First-principles data

According to r2SCAN meta-GGA, Au2CaSnSe2Te2 (C2) has a mean nearest-neighbor separation of 2.566 angstrom and an average of the 4 shortest interatomic distances from the Sn site of 2.691 angstrom.